Simulation summary

| crystal | space group | method | remark | mixing energy relative to Ga2Al3As2Sb3 and Ga2Al3As2P3 in the Cm structure [meV atom⁻¹] |
|---|---|---|---|---|
| monoclinic ordered Ga0.4Al0.6As0.4Sb0.4P0.2 | Cm | rSCAN | doubtful: it includes the strain energy of another functional's geometry | 24.96 |